Calculated properties

crystal	symmetry	case	functional	remark	result
wurtzite beryllium monoxide	P6_3mc	Be-site B, spin state with total moment 0 μB for defect charge -3 and 1 μB for defect charge -4, metastable form of the defect at charge -3	DFT-r2SCAN	the same atoms are lower as another defect; an unsure charge correction; this method missed its lab check	E(-4/-3) - E_VBM 7.55 eV; E_CBM - E(-4/-3) 1.01 eV
Si-O bond breaking by HF2⁻(aq) in SiO2 modeled as a Si(OSiH3)F2-OSiH3 cluster	-	microsolvated by 6 extra waters, 1 mol/L etchant, associative route	ωB97M-V/C-PCM//B3LYP-D4	this method missed its lab check	ΔG‡(25 °C, largest rise from reactants or any earlier minimum) 39.6 kJ/mol; decadic logarithm of the Eyring–Polanyi rate per bond in s⁻¹ at 25 °C with etchant at 1 mol dm⁻³ 5.9
clean anatase TiO2 (001) slab	-	etch step *TiF2 + HF(g) → *TiF2-F + H (on 1 F) (HF splitting its H-F bond; once the site has reacted with 2 HF), surface unit cell of 1.28 nm²	ωB97M-V//r2SCAN+rVV10	not checked against measurements; a barrierless path may exist; a higher saddle may lie on the way; a lower path may exist; other bonds change too; the product isn't quite the equation's; the saddle may be that of another motion; the surface is metastable, as it has a lower form	reverse barrier 1.44 eV
amorphous SiBCN with 8% H (modelled as Si28B24N54C8H10)	-	one Xe atom, at one cell's bottleneck, in a ring of 5 Si, 4 B, 1 C and 8 N atoms, centred 1.65 Å from the nearest atom of the undisturbed glass, closest contact Xe to H 2.00 Å	r2SCAN on r2SCAN+rVV10 geometries	not checked against measurements; the glass is a bond-switching model	activation energy for permeation, from the gas phase to the top of the easiest path through the glass 2.34 eV; energy barrier for diffusion along the easiest path through the glass (highest point minus lowest-energy site) 2.12 eV
reaction SiH3Cl* → SiH2Cl* + H* on Ru/Si-terminated CsCl-type RuSi(110) with 2.1 trimethylenemethane (tmm) per nm² preadsorbed	-	0.97 nm² cell, tmm: trimethylenemethane	harmonic transition-state theory on rev-vdW-DF2	this method missed its lab check on clean surfaces' barriers	log10 of the reverse rate constant in s⁻¹ at 300 °C, per site at unit coverages 9.1; log10 of the probability of reaction per impinging gas molecule at 300 °C, provided the layer does not block it 0.0
Zn diffusion along the coincidence interface of Rh(111) with N-terminated TiN(111)	-	matched at 16:13 surface cells, rotated by 13.9°, TiN strained by -0.4% and -0.4%	RPBE	the same calculation in r2SCAN missed its lab check; an idealized interface	Em(Zn_Rh–V_Rh) along [-101] 1.42 eV; Em(Zn_Rh–V_Rh) along [1-21] 1.42 eV
gaseous CHFI2	-	name: fluorodiiodomethane	G0W0@ωB97X-D3(BJ)//ωB97X-D3(BJ)	not checked against measurements	binding energy of the occupied level numbered 9 from the HOMO, degenerate sets counted once 20.8 eV; binding energy of the occupied level numbered 10 from the HOMO, degenerate sets counted once 22.0 eV; binding energy of the occupied level numbered 11 from the HOMO, degenerate sets counted once 24.4 eV; binding energy of the occupied level numbered 12 from the HOMO, degenerate sets counted once 38.5 eV
Ta(CH3)3Cl2 + PH3 → Ta(CH3)2(PH2)Cl2 + CH4 (gas-phase protonolysis)	-	-	ωB97X-D3(BJ)	-	d(Ta–P) of the new bond in the first product 2.51 Å; Mayer bond order of the new Ta-P bond in the first product 1.14; charge on Ta in the first product from Hirshfeld population analysis 0.61 e; length of the newly formed H–C bond in the second product 1.10 Å; H-C Mayer BO (bond formed, product 2) 1.00
vacuum-separated ZrO2 (100) slab containing 6 cation planes and constructed from the non-centrosymmetric orthorhombic structure (space group Pca2_1)	-	1×2 surface cell, polar axis c, bare, 2 Nd on the Zr sublattice and 1 O vacancy per 51 Å² cell, defects in the middle layers	PBEsol on r2SCAN+rVV10 geometries	not checked against measurements; the doped film is only metastable	neodymium dissolution energy (hexagonal Nd2O3 in, monoclinic ZrO2 out) 0.574 eV per Nd; doping-induced change in vacuum-level offset (absolute value) 0.38 eV
Zn adatom on clean wz-ZnO(10-10), single-adatom limit	-	-	rev-vdW-DF2	the same calculation in r2SCAN+rVV10 missed its lab check on barriers	adatom migration barrier for hopping in the most favourable direction 0.287 eV; hopping diffusion barrier along the second easiest direction 0.447 eV
an O vacancy with 2 N in place of 2 O beside it near the interface of amorphous SiO2 on amorphous InGaZnO4	-	3.3 Å into the amorphous InGaZnO4 from interface 1	TASK	one site in one model; shallow levels aren't counted; includes a wider rearrangement of the stack; a more oxidized form may be more stable	thermodynamically stable charge state with EF at the valence band maximum of amorphous InGaZnO4 6 e; most stable charge state when EF lies at the CBM of a-InGaZnO4 0.00 e
amorphous Ta3N5 network	-	reaction Ta-N + NH3 → Ta-NH2 + H-N of one molecule with one Ta-N bond, at one 2.04 Å bond picked as typical, with the attacked Ta bonded to 6 N, and the leaving N to 4 Ta at angles of 99°, 112° and 127° to the bond, with the molecule beside it, before it reacts	r2SCAN+rVV10	a learned potential made the glass; other bonds change too	distance between the attacked Ta and the leaving N 2.05 Å; Ta(attacked)–N(molecule) distance 3.41 Å; separation of the migrating hydrogen from the molecule-derived nitrogen 1.02 Å; separation between the departing nitrogen and the hydrogen being transferred 3.49 Å